First-principles data

Q: What does HSE06+SOC give for electron transport in As1 Bi1 Ca3 in Pmmn, no. 59?
A: The 900 K Seebeck coefficient when doped to 1e+18 carriers per cubic centimeter is -540 μV K⁻¹, the 900 K Seebeck coefficient when doped to 1e+19 carriers per cubic centimeter is -491 μV K⁻¹, the 900 K Seebeck coefficient when doped to 1e+20 carriers per cubic centimeter is -300 μV K⁻¹ and the 900 K Seebeck coefficient when doped to 1e+21 carriers per cubic centimeter is -125 μV K⁻¹.